With r2SCAN+rVV10, we obtain for MgHg4S5 (R3m) a formation energy from the elements of -0.54 eV per atom.